First-principles data

neutral Ni atom interacting with a neutral Pt atom in vacuum, lowest state identified, spin-unrestricted SCF | scalar-relativistic CCSD(T) (remark: unlike r2SCAN's) | N↑ − N↓ at 1.1 Å separation: 0.00 | N↑ − N↓ at 1.2 Å separation: 0.00 | N↑ − N↓ at 1.3 Å separation: 0.00 | N↑ − N↓ at 1.4 Å separation: 0.00
neutral Kr atom interacting with a neutral Zr atom in vacuum, lowest state identified, spin-unrestricted SCF | scalar-relativistic LDA (remark: unlike r2SCAN's) | N↑ − N↓ at 1.3 Å separation: 2 | N↑ − N↓ at 1.4 Å separation: 2 | N↑ − N↓ at 1.5 Å separation: 2 | N↑ − N↓ at 1.6 Å separation: 2 | N↑ − N↓ at 2.2 Å separation: 2 | N↑ − N↓ at 2.4 Å separation: 2
neutral Rh atom interacting with a neutral Lu atom in vacuum, lowest state identified, spin-unrestricted SCF | scalar-relativistic r2SCAN | N↑ − N↓ at 0.8 Å separation: 2 | N↑ − N↓ at 1 Å separation: 0.00 | N↑ − N↓ at 1.6 Å separation: 0.00 | N↑ − N↓ at 1.8 Å separation: 0.00 | N↑ − N↓ at 2 Å separation: 0.00
neutral O atom interacting with a neutral Ir atom in vacuum, lowest state identified, spin-unrestricted SCF | scalar-relativistic r2SCAN | N↑ − N↓ at 1.1 Å separation: 1 | N↑ − N↓ at 1.2 Å separation: 1 | N↑ − N↓ at 1.3 Å separation: 1 | N↑ − N↓ at 1.4 Å separation: 1 | N↑ − N↓ at 1.5 Å separation: 1